Pb₄SSe₂Te (space group C2/m, No. 12) was studied in PET-MAD-S 1.6 (machine-learned potential), where its V/N equals 30.2 Å3/atom.

Within LDA, In₂Ga₅N₇ (space group I-4m2, No. 119) is found to have a me* of 0.11 m0.

HfMoN₂ (space group P-3m1, No. 164) was studied in PBEsol, where its V/N equals 10.5 Å3/atom.

Within PET-OMAD-S (machine-learned potential), La₂NP (space group R-3m, No. 166) (+0.5% biaxial strain parallel to (0001)) (remark: without LO-TO splitting) is found to have a maximum zone-center phonon frequency (no LO-TO splitting) of 397 cm⁻¹.